The reaction HCl(g) → HCl(surface, split or whole) on initially bare β-Si3N4(10-10), after adsorbing 6.8 HCl per nm² (1.32 nm² cell) was studied in r2SCAN+rVV10 (remark: not checked against measurements; a rebuilt layer, which a real surface needn't reach), where its mean reaction energy between zero coverage and this coverage equals -2.79 eV and its incremental reaction energy, averaged from 4.5 per nm² up to this coverage equals -0.65 eV.
The reaction HCl(g) → HCl(surface, split or whole) on initially bare amorphous Al2O3, after adsorbing 0.9 HCl per nm² (1.11 nm² cell) was studied in rev-vdW-DF2//r2SCAN+rVV10 (remark: not checked against measurements; a rebuilt layer, which a real surface needn't reach; one patch of a glass that a learned potential made), where its mean reaction energy between zero coverage and this coverage equals -2.42 eV.
The reaction N(surface) + 3 HF(g) → 3 F(surface) + NH3(g) on TiN(100) from a bare start, with 1.4 N per nm² substituted, each by 3 F (0.71 nm² cell) was studied in rev-vdW-DF2//r2SCAN+rVV10 (remark: not checked against measurements), where its mean reaction energy between zero coverage and this coverage equals -3.06 eV.
Within RPBE//r2SCAN+rVV10, the reaction H(g) → H(surface) on rearranged form of bare C54-TiSi2(001), after adsorbing 15.3 H per nm² (1.57 nm² cell) (remark: not checked against measurements; a rebuilt layer, which a real surface needn't reach) is found to have a mean reaction energy between zero coverage and this coverage of -2.28 eV.
Within RPBE//r2SCAN+rVV10, the reaction O(surface) + 2 HF(g) → 2 F(surface) + H2O(g) on rearranged form of amorphous HfO2 with F, after replacing 5.0 O per nm² by 2 F each (1.20 nm² cell) (remark: not checked against measurements; a rebuilt layer, which a real surface needn't reach; one patch of a glass that a learned potential made) is found to have a mean reaction energy between zero coverage and this coverage of -1.07 eV and an incremental reaction energy, averaged from 3.3 per nm² up to this coverage of -0.77 eV.
Within RPBE//r2SCAN+rVV10, the reaction O(g) → O(surface) on initially bare W(110), after adsorbing 7.1 O per nm² (0.85 nm² cell) (remark: r2SCAN+rVV10 missed its lab check) is found to have a mean reaction energy between zero coverage and this coverage of -6.72 eV.
Within HSE06//r2SCAN+rVV10, the reaction H(surface) + 1/2 I2(g) → I(surface) + 1/2 H2(g) on H-terminated Si(100)-(2×1), one H per dimer atom, after substituting I for 5.1 H per nm² (1.18 nm² cell) (remark: r2SCAN+rVV10 missed its lab check on metals) is found to have a mean reaction energy between zero coverage and this coverage of -0.70 eV.
Within RPBE//r2SCAN+rVV10, the reaction Cl(g) → Cl(surface) on Cl adsorbed on clean Ag(100), coverage 18.1 nm⁻² (1.33 nm² cell) (remark: r2SCAN+rVV10 missed its lab check; a rebuilt layer, which a real surface needn't reach) is found to have a mean reaction energy between zero coverage and this coverage of -2.28 eV.
The reaction O(surface) + Br2(g) → 2 Br(surface) + 1/2 O2(g) on initially bare wurtzite ZnO(10-10), after replacing 6.0 O per nm² by 2 Br each (1.34 nm² cell) was studied in RPBE//r2SCAN+rVV10 (remark: not checked against measurements), where its mean reaction energy between zero coverage and this coverage equals -0.03 eV.
The reaction O(surface) + 1/2 S2(g) → S(surface) + 1/2 O2(g) on initially bare bixbyite In2O3(111), after replacing 6.8 O per nm² by S (1.78 nm² cell) was studied in r2SCAN+rVV10 (remark: not checked against measurements), where its mean reaction energy between zero coverage and this coverage equals 0.85 eV.
The reaction H(surface) + HI(g) → I(surface) + H2(g) on H-terminated Ge(111) surface, one H atop each top Ge atom, after I substitution of 2.4 H nm⁻² (1.25 nm² cell) was studied in r2SCAN+rVV10 (remark: this method missed its lab check on metals), where its mean reaction energy between zero coverage and this coverage equals -1.06 eV and its incremental reaction energy, averaged from 0.8 per nm² up to this coverage equals -1.06 eV.
The reaction O(surface) + 1/2 S2(g) → S(surface) + 1/2 O2(g) on initially bare monoclinic ZrO2(-111), after replacing 5.3 O per nm² by S (1.33 nm² cell) was studied in r2SCAN+rVV10 (remark: not checked against measurements), where its mean reaction energy between zero coverage and this coverage equals 1.76 eV.
Within r2SCAN+rVV10, the reaction H(surface) + 1/2 I2(g) → I(surface) + 1/2 H2(g) on Si0.5Ge0.5(100)-(2×1), with one H on each dimer atom, after replacing 0.8 H per nm² by I (1.23 nm² cell) (remark: this method missed its lab check on metals; one random arrangement of the alloy) is found to have a mean reaction energy between zero coverage and this coverage of -1.06 eV.
Within r2SCAN+rVV10, the reaction N(g) → N(surface) on N adsorbed on clean Al(110), coverage 2.2 nm⁻² (0.90 nm² cell) (remark: this method missed its lab check; a rebuilt layer, which a real surface needn't reach) is found to have a mean reaction energy between zero coverage and this coverage of -6.35 eV.
Within HSE06//r2SCAN+rVV10, the reaction O(surface) + 1/2 S2(g) → S(surface) + 1/2 O2(g) on previously adsorbate-free noncrystalline InGaZnO4 surface in which 6.0 oxygen atoms per nm² have been exchanged for sulfur (1.16 nm² cell) (remark: not checked against measurements; a rebuilt layer, which a real surface needn't reach; one patch of a glass that a learned potential made) is found to have a mean reaction energy between zero coverage and this coverage of 0.57 eV.
Within rev-vdW-DF2//r2SCAN+rVV10, the reaction Cl(g) → Cl(surface) on initially bare Ru(0001), after adsorbing 5.3 Cl per nm² (0.76 nm² cell) (remark: r2SCAN+rVV10 missed its lab check) is found to have a mean reaction energy between zero coverage and this coverage of -3.99 eV.
Within rev-vdW-DF2//r2SCAN+rVV10, the reaction HF(g) → F(surface) + 1/2 H2(g) on clean AlN(10-10) surface after uptake of 6.5 F atoms/nm² (0.93 nm² cell) (remark: not checked against measurements; a rebuilt layer, which a real surface needn't reach) is found to have a mean reaction energy between zero coverage and this coverage of -1.48 eV.
Within rev-vdW-DF2//r2SCAN+rVV10, the reaction Cl(g) → Cl(surface) on clean InP(110) surface after uptake of 10.9 Cl atoms/nm² (1.47 nm² cell) (remark: r2SCAN+rVV10 missed its lab check on metals; a rebuilt layer, which a real surface needn't reach) is found to have a mean reaction energy between zero coverage and this coverage of -3.00 eV.
Within rev-vdW-DF2//r2SCAN+rVV10, the reaction OH(surface) + HF(g) → F(surface) + H2O(g) on hydroxylated rutile SnO2(110), with 4.7 terminal OH and 4.7 bridging OH per nm², after replacing 0.8 OH per nm² by F (1.29 nm² cell) (remark: not checked against measurements; sensitive to the slab's thickness) is found to have a mean reaction energy between zero coverage and this coverage of -0.19 eV.
The reaction 1/2 I2(g) → I(surface) on initially bare Cu(110), after adsorbing 8.4 I per nm² (0.72 nm² cell) was studied in r2SCAN+rVV10 (remark: this method missed its lab check; a rebuilt layer, which a real surface needn't reach), where its mean reaction energy between zero coverage and this coverage equals -1.72 eV and its incremental reaction energy, averaged from 5.6 per nm² up to this coverage equals -0.63 eV.
The reaction HF(g) → F(surface) + 1/2 H2(g) on initially bare diamond(100), with symmetric dimers (2×1), after adsorbing 15.8 F per nm² (1.01 nm² cell) was studied in r2SCAN+rVV10 (remark: this method missed its lab check on metals; r2SCAN+rVV10's magnetism here may be an artefact), where its mean reaction energy between zero coverage and this coverage equals -1.00 eV.
The reaction O(surface) + 2 HBr(g) → 2 Br(surface) + H2O(g) on TiO2(110) (rutile, initially clean) following 1:2 O-to-Br exchange of 2.6 O/nm² (1.15 nm² cell) was studied in rev-vdW-DF2//r2SCAN+rVV10 (remark: not checked against measurements; a rebuilt layer, which a real surface needn't reach; sensitive to the slab's thickness), where its mean reaction energy between zero coverage and this coverage equals -0.90 eV and its incremental reaction energy, averaged from 1.7 per nm² up to this coverage equals -0.54 eV.
Within RPBE//r2SCAN+rVV10, the reaction OH(surface) + HF(g) → F(surface) + H2O(g) on structurally rearranged OH-functionalized amorphous SiO2 surface following OH-to-F ligand exchange at 2.8 nm⁻² (1.45 nm² cell) (remark: not checked against measurements; one patch of a glass that a learned potential made) is found to have a mean reaction energy between zero coverage and this coverage of -0.41 eV and an incremental reaction energy, averaged from 1.4 per nm² up to this coverage of -0.41 eV.
The reaction Cl(g) → Cl(surface) on initially bare Pt(110), after adsorbing 4.6 Cl per nm² (0.87 nm² cell) was studied in rev-vdW-DF2//r2SCAN+rVV10 (remark: r2SCAN+rVV10 missed its lab check; its electronic state is in doubt; r2SCAN+rVV10's magnetism here may be an artefact), where its mean reaction energy between zero coverage and this coverage equals -3.41 eV.